TiNbSbO$_{6}$ (P-1) by r²SCAN → magnetic moment per atom 0.00 μB per atom
ilmenite silver metaantimonate (R-3) by r2SCANh → magnetic moment per atom 0.00 μB per atom
BaPd$_{2}$Al (Pmmn) by r2SCAN+rVV10 → magnetic moment per atom 0.00 μB per atom
Cu2V2O7 (Fdd2) by r²SCAN → magnetic moment per atom 0.00 μB per atom
Rb$_{2}$Ba(CO$_{3}$)$_{2}$ (R-3m) by r2SCAN+rVV10 → magnetic moment per atom 0.00 μB per atom
Dy$_{5}$P$_{4}$S (I4/m) by r²SCAN (remark: 4f moments left out) → magnetic moment per atom 0.00 μB per atom
Co$_{3}$Ni$_{5}$ (P2/m) by r²SCAN → magnetic moment per atom 1.15 μB per atom
CdInSbTe (R3m) by HSE06+D3 → magnetic moment per atom 0.00 μB per atom
GaOsO$_{4}$ (I4$_{1}$md) by r²SCAN → magnetic moment per atom 0.00 μB per atom
CaPdIn$_{2}$ (Cmcm) by r2SCAN+rVV10 → magnetic moment per atom 0.00 μB per atom
Pt$_{3}$Au (R-3m) by r²SCAN → magnetic moment per atom 0.00 μB per atom
La$_{3}$Mg$_{7}$In$_{4}$ (Immm) by r2SCAN+rVV10 → magnetic moment per atom 0.00 μB per atom
SrMgAl (Imma) by r²SCAN → magnetic moment per atom 0.00 μB per atom
CdIn$_{2}$GeP$_{4}$ (I-42m) by r2SCAN+rVV10 → magnetic moment per atom 0.00 μB per atom
Y$_{2}$Fe$_{2}$Co$_{15}$ (R-3m) by r²SCAN → magnetic moment per atom 1.60 μB per atom
vanadium fluorophosphate (C2/c) by r2SCAN+U (remark: the magnetic order is undecided) → magnetic moment per atom 0.14 μB per atom
dicesium pentasulfide (P2$_{1}$2$_{1}$2$_{1}$) by r2SCAN+rVV10 → magnetic moment per atom 0.00 μB per atom
Li$_{11}$TiSb$_{5}$ (Cm) by r²SCAN → magnetic moment per atom 0.00 μB per atom
Tb3Sb5O12 (I-43m) by r²SCAN (remark: 4f moments left out) → magnetic moment per atom 0.00 μB per atom
Sc5P4Se (I4/m) by r²SCAN → magnetic moment per atom 0.00 μB per atom
Ho5CuS4 (C2/m) by r²SCAN (remark: 4f moments left out) → magnetic moment per atom 0.00 μB per atom
BaSr$_{2}$Ga$_{4}$ (Immm) by r²SCAN → magnetic moment per atom 0.00 μB per atom
Ag$_{2}$HgCl$_{5}$ (C2/c) by r2SCAN+rVV10 (remark: the magnetic order is undecided) → magnetic moment per atom 0.00 μB per atom
Na6OTe2 (P-3m1) by r²SCAN → magnetic moment per atom 0.00 μB per atom
Ba2Ti5O9 (P4/mmm) by r2SCAN+rVV10 (remark: the magnetic order is undecided) → magnetic moment per atom 0.02 μB per atom
La$_{2}$FeAlO$_{6}$ (R-3) by r²SCAN → magnetic moment per atom 0.00 μB per atom
InCr$_{4}$S$_{8}$ (F-43m) by r²SCAN → magnetic moment per atom 0.85 μB per atom
CaCu$_{5}$Ga$_{7}$ (Imm2) by r²SCAN → magnetic moment per atom 0.00 μB per atom
ilmenite-type zinc tin trioxide by HSE → magnetic moment per atom 0.00 μB per atom
Zr2TiC3 (Immm) by r²SCAN → magnetic moment per atom 0.00 μB per atom
Cr$_{3}$GaN (P-4m2) by r²SCAN → magnetic moment per atom 0.00 μB per atom
CdAlSbSe (R3m) by r2SCAN+rVV10 → magnetic moment per atom 0.00 μB per atom